DFT results

a free-standing (110) film of 6 cation layers cut from rutile (P42/mnm) TiO2, 2×1 cell, bare, doped with 1 N for O and 1 F for O per 38 Å² cell, dopants in the second cation layer by r2SCAN on r2SCAN+rVV10 geometries (remark: the same calculation in r2SCAN+rVV10 missed its lab check) → dopant segregation energy with respect to the film centre (negative if favourable) 0.052 eV per N
free-standing α-Al₂O₃(0001) slab (corundum, R3̄c) with 7 cation layers, indexed on a 4.8 × 4.8 × 13.0 Å cell, 2×2 cell, bare, doped with 2 N for O and 1 O vacancy per 78 Å² cell, dopants in the second cation layer by r2SCAN on r2SCAN+rVV10 geometries (remark: the same calculation in r2SCAN+rVV10 missed its lab check; includes a move of the O vacancy to the surface) → dopant segregation energy with respect to the film centre (negative if favourable) -0.980 eV per N
free-standing (001) slab of monoclinic (P21/c) Hf₀.₅Zr₀.₅O₂ with 6 cation layers, Hf and Zr in alternate planes, 2×1 cell, bare, doped with 2 N for O and 1 O vacancy per 53 Å² cell, dopants in the outermost cation layer at the face with the lower vacuum level before doping by r2SCAN+rVV10 (remark: this method missed its lab check; the doped film is only metastable with the dopants in the middle) → dopant segregation energy with respect to the film centre (negative if favourable) -0.652 eV per N
unsupported 6-cation-layer (001) slab cleaved from ferroelectric o-HfO₂ (Pca21), polar axis c, 1×2 cell, with 2 × (OH⁻ added on the positive face and H⁺ added on the negative face), doped with 2 N for O and 1 O vacancy per 52 Å² cell, dopants in the outermost cation layer at the polarization's negative face by LDA on r2SCAN+rVV10 geometries (remark: the same calculation in r2SCAN+rVV10 missed its lab check; the doped film is only metastable with the dopants in the middle; includes a rearrangement of a face with the dopants in the middle) → dopant segregation energy with respect to the film centre (negative if favourable) -0.991 eV per N